Calculated properties

r2SCAN run on Ni_Si substitutional defect at the (110) twin boundary in MnP-type NiSi, substituting for Si 1.9 Å from the boundary plane, one antisite atom per 0.68 nm² (remark: not checked against measurements) finished: ΔE_seg from a substitutional site in bulk NiSi (negative = attractive) = -0.35 eV